Calculated properties

At the HSE06+BSE level, wolframite-type GaTaO₄ ((010) in-plane biaxial strain of +1%) (remark: doubtful: the k-points may have missed a band edge, or a crossing of bands) shows an exciton binding energy (lowest direct state) of 0.579 eV.